DFT results

* ordered SrZr0.5Ti0.5O3 (Fm-3m): r2SCAN shear modulus 105 GPa, Young's modulus 263 GPa
* Ni3(PO4)(P2O7) (P2_1/c): r2SCAN+U bulk modulus 66 GPa
* Li6Ti2O7 (C2/c): r2SCAN theoretical band gap 3.51 eV
* ordered Sc3.5In1.5N (I4/mmm): r2SCAN bulk modulus 93 GPa
* PbTi2O6(20-1) (C2/m): r2SCAN+U surface energy 0.97 J/m2
* HfCoSi3 (Cmmm), temperature: 300: r2SCAN share of the heat-carrying phonons' scattering that is by four-phonon collisions at 300 K by the Boltzmann equation in r2SCAN 7.0 %, free path beyond which half of the heat is carried at 300 K by the Boltzmann equation in r2SCAN 76.1 nm
* G-phase Hf6Co7Al16: r2SCAN formation energy -0.54 eV/atom
* FeCo6 (C2/m): r2SCAN formation energy -0.06 eV/atom
* inverse trirutile Cr2WO6 (P42/mnm): r2SCAN largest atomic moment 2.36 μB, magnetisation 0.00 T, lead of parallel spins over the best other order -23 meV per magnetic atom; vs experimental value: ordered moment 2.1 μB (tetragonal, for Cr, neutron diffraction)
* DyZnGa (P6_3/mmc): r2SCAN tensile strain at the peak stress 12 %, ideal tensile strength along c 6.35 GPa
* BiTi8O7 (Cmmm): r2SCAN formation energy -2.46 eV/atom
* CaAgAsO4 (Cmcm): r2SCAN density 4.91 g/cm³, energy above competing phases -5 meV/atom, cohesive energy 4.58 eV/atom